Crystal  Symmetry  System  Method  Remark  Result  measured
intermetallic Ru9Rh  P-6m2, No. 187  -2% isotropic strain within the (0001) plane  SevenNet-0 (machine-learned potential)  -  average volume per atom 13.9 Å³/atom  -
ordered SnS0.5Se0.5  R-3m, No. 166  -  rev-vdW-DF2  doubtful: it includes the strain energy of another functional's geometry  ΔE_f -0.53 eV atom⁻¹  -
MoPt2Si3 (molybdenum platinum silicide)  Pmc21, No. 26  uniaxial [001] strain of -1.5%  DFT (PBE)  -  d_max from Si to its first coordination shell 2.713 Å; average Poisson strain 0.386 %  -
TiV2NbSi8 (titanium vanadium niobium silicide)  Pmm2, No. 25  +1% isotropic strain within the (001) plane  r2SCAN meta-GGA  -  d_max from Si to its first coordination shell 2.999 Å; (001) out-of-plane strain -0.971 %  -
Cd3BeSe3Te  P3m1  -  PET-OMAD-S (machine-learned potential)  without LO-TO splitting  highest-frequency Γ mode without LO–TO splitting 492 cm^-1  -
SnWO5 (tin tungsten oxide)  I4mm, No. 107  -  DFT (PBE)  doubtful  hole effective mass m_h* harmonically averaged over directions 1.561 mₑ  -
NiAs-type aluminum arsenide  -  P = 4 GPa  DFT (PBEsol)  -  computed energy band gap 0.00 eV  AlAs (zincblende, F-43m) at ambient pressure: band gap 2.15 eV (300 K, indirect)
Sr2ScNbO6  Amm2  +3% biaxial strain in the (010) plane, other dimensions held  DFT (PBEsol)  -  average nearest-neighbour interatomic distance 2.099 Å; d_min(O–first shell) 1.893 Å; d_max from O to its first coordination shell 2.240 Å  -